Simulation summary

Compound & System & Functional & Remark & Quadrupole coupling C_Q of ⁷¹Ga [MHz] & Field-gradient asymmetry η \\
\hline
a-InGaO (In:Ga = 1:5) & Ga atom (bonded to 4 O; to 5 O without the defect; 3.16 Å from the defect) at interstitial H (charge +1; as a hydroxyl; nearest metals Ga at 2.3 Å, Ga at 2.5 Å, Ga at 2.5 Å, Ga at 2.7 Å and Ga at 3.2 Å) & r2SCAN meta-GGA & such values missed their lab check; a learned potential made the glass & -23.6 & 0.74 \\